DFT results

optB88-vdW predicts that monoclinic Ag4Au5Cu intermetallic in P2/m has an electronic density of states near the Fermi level (within about 0.2 eV) of 0.251 states/eV per atom.